DFT results

At the LAK on r²SCAN geometries level, an O atom (bonded to 2 In, 1 Ga and 1 Zn; 3.41 Å from the defect) at interstitial H (charge +1; as a hydroxyl; nearest metals Ga at 2.4 Å, Zn at 2.5 Å, In at 2.9 Å, Zn at 2.9 Å and Zn at 3.0 Å) in InGaZnO₄ (amorphous, low density, 5.24 g/cm³) (remark: such values missed their lab check; a learned potential made the glass; includes a lasting rearrangement of the glass) shows a nuclear quadrupole coupling constant C_Q of ¹⁷O of 1.95 MHz.